## WNbO4 (space group No. 65)
LAK results
density of states N(E) averaged over approximately E_F ± 0.2 eV: 0.474 states/eV per atom

## ordered GeS0.5Te0.5 (space group No. 129), at 3 GPa
DFT (r2SCAN) results
remark: doubtful
density of states N(E) averaged over approximately E_F ± 0.2 eV: 0.038 states/eV per atom

## NbTaCN (space group No. 156), at 2.5 GPa
DFT (PBEsol) results
density of states N(E) averaged over approximately E_F ± 0.2 eV: 0.393 states/eV per atom
mean Fermi speed: 4.658 10⁵ m/s

## layered MnLi2O3 (space group No. 12), -1.6% uniaxial strain along [010]
PBE+U results
remark: doubtful
hole eff. mass (directional harmonic avg.): 1.932 m0

## Hg2SSe (space group P3m1), +2% uniaxial strain along [0001], other dimensions held
DFT (PBEsol) results
remark: without LO-TO splitting
highest optical phonon frequency at Γ: 235 1/cm

## MoO2 (molybdenum dioxide) (space group No. 227)
DFT (r2SCAN) results
density of states N(E) averaged over approximately E_F ± 0.4 eV: 0.657 states/eV per atom

## B2 ZnAu, -2.4% biaxial strain in the (001) plane
PBEsol+SOC results
theoretical bandgap energy: 0.00 eV
expt.: unstrained ZnAu (CsCl type, Pm-3m): band gap 0 eV (a metal, no gap)

## beta-silicon nitride, at 10 GPa
DFT (PBEsol) results
softest optical mode frequency at q = 0 (negative if unstable): 165.8 1/cm

## Nb5Ta2TiC4 (space group No. 156)
DFT (PBEsol) results
mean atomic volume: 13.6 Å3/atom

## ZnMg5O6 (space group No. 12), -3.6% uniaxial strain along [100]
DFT (PBEsol) results
theoretical minimum direct band gap: 4.030 eV

## PbZrSrBaO6 (space group No. 216)
SevenNet-l3i5 (machine-learned potential) results
remark: without LO-TO splitting
highest optical phonon frequency at Γ: 748 1/cm

## defect chalcopyrite CdGa2Te4 (space group I-4)
DFT (PBEsol) results
a-axis lattice constant: 6.093 Å
unit-cell edge length c: 11.80 Å
crystallographic density D_x: 5.780 g/cm^3
average distance from each atom to its closest neighbor: 2.659 Å
shortest Ga nearest-neighbour distance: 2.633 Å
longest Ga bond length in the first coordination shell: 2.646 Å
expt.: a = 6.08 Å (thiogallate type, annealed at 600 C), density 5.77 g/cm³ (defect chalcopyrite)